Cd5STe4 [R3m]
functional: PET-MAD-S 1.6 (machine-learned potential)
formation energy: -0.60 eV/atom

hexagonal Mo₃HfS₈ [P6̄m2]
functional: SevenNet-0 (machine-learned potential)
remark: doubtful: it includes the strain energy of another functional's geometry
formation energy: -0.97 eV/atom

cubic NiRu₂ [Fm3̄m]
functional: revPBE
formation energy: 0.77 eV/atom

rhombohedral Sn₂AlLiO₆ [R3]
functional: r2SCAN
remark: doubtful: it includes the strain energy of another functional's geometry
formation energy: -2.28 eV/atom

hexagonal KAs₄O₆I [P6/mmm]
functional: SevenNet-l3i5 (machine-learned potential)
formation energy: -1.31 eV/atom

rhombohedral SnIn₅ [R32]
functional: PET-MAD-S 1.6 (machine-learned potential)
formation energy: 0.05 eV/atom

orthorhombic InNi₂Sb [Pmma]
functional: PBE
formation energy: -0.20 eV/atom

Li2BiNbS6 [R3]
functional: PBE
formation energy: -0.60 eV/atom